Q: What does r2SCAN+rVV10 give for a (010) slab of Hf4WMoTe4 (hafnium tungsten molybdenum telluride) (space group Cmmm, No. 65)?
A: The surface energy is 0.25 J/m2.

Task: estimate the r2SCAN+rVV10 result for a (12-32) slab of Pb3SnGe4Te8 (space group R3m, No. 160).
Answer: surface energy 0.40 J/m2

Q: What does r2SCAN+rVV10 give for a (001) slab of Tm5S7 (thulium sulfide) (space group C2/m, No. 12) (another cut)?
A: The surface energy is 0.93 J/m2.

Q: What does r2SCAN+rVV10 give for a (11-20) slab of Ag5Br2Cl4 (space group R-3m, No. 166)?
A: The surface energy is 0.26 J/m2.

Task: estimate the r²SCAN result for a (30-31) slab of Ti-Al compound Ti7Al (space group P-6m2, No. 187).
Answer: surface energy 2.13 J/m2

Q: What does r2SCAN+rVV10 give for a (20-23) slab of Ba2PtIn2As3 (barium platinum indium arsenide) (space group P-6m2, No. 187)?
A: The surface energy is 0.86 J/m2.

Task: estimate the r²SCAN result for a (100) slab of Sr-Cu-Zn compound SrCu4Zn2 (space group P21/c, No. 14).
Answer: surface energy 0.97 J/m2

Q: What does r²SCAN give for a (10-11) slab of Ta5Nb3O12 (tantalum niobium oxide) (space group R3, No. 146)?
A: The surface energy is 1.09 J/m2.

Task: estimate the r²SCAN result for a (103) slab of HgGa2SiP4 (space group I-42m, No. 121).
Answer: surface energy 0.87 J/m2

Q: What does r²SCAN give for a (0001) slab of LiCuSb (lithium copper antimonide) (space group P63mc, No. 186)?
A: The surface energy is 0.46 J/m2.

Task: estimate the r²SCAN result for the (0001) surface of Zr2TaB6 (space group P6/mmm).
Answer: surface energy 3.31 J/m2

Q: What does r²SCAN give for a (-122) slab of CuAl2Si2As5 (space group P1, No. 1) (remark: may be polar)?
A: The surface energy is 0.83 J/m2.

Q: What does r²SCAN give for a (102) slab of DyTaN2 (dysprosium tantalum nitride) (space group Pnma, No. 62)?
A: The surface energy is 2.17 J/m2.

Task: estimate the r2SCAN+rVV10 result for a (101) slab of NaBiSe2 (sodium bismuth selenide) (space group I41/amd, No. 141).
Answer: surface energy 0.41 J/m2

Task: estimate the r²SCAN result for the (312) surface of V2Mn5Co2Ga3 (space group Immm).
Answer: surface energy 1.79 J/m2

Task: estimate the r²SCAN result for the (101) surface of HfZrRh2Sb2 (space group P-4m2) (remark: may be polar).
Answer: surface energy 1.89 J/m2

Task: estimate the r²SCAN result for a (110) slab of Nb4Fe5Sb4 (niobium iron antimonide) (space group P-43m, No. 215).
Answer: surface energy 1.59 J/m2

Task: estimate the r²SCAN result for the (110) surface of Na2CuVO4 (space group Pmn21).
Answer: surface energy 0.35 J/m2

Q: What does r2SCAN+rVV10 give for the (001) surface of Al4GeSe3S (space group P1)?
A: The surface energy is 0.79 J/m2.

Task: estimate the r²SCAN result for a (110) slab of Ta-Mo compound TaMo (space group Imma, No. 74).
Answer: surface energy 3.20 J/m2

Task: estimate the r2SCAN+rVV10 result for a (001) slab of Cd2In6Sn2AsP9 (space group P2, No. 3).
Answer: surface energy 0.93 J/m2

Task: estimate the r2SCAN+rVV10 result for a (001) slab of KBeAlAsP (space group Imm2, No. 44).
Answer: surface energy 0.45 J/m2

Q: What does r2SCAN+rVV10 give for a (211) slab of (NO)(BF4) (space group P212121, No. 19)?
A: The surface energy is 0.26 J/m2.

Q: What does r²SCAN give for a (411) slab of Fe-Ir compound FeIr8 (space group I4/mmm, No. 139)?
A: The surface energy is 2.75 J/m2.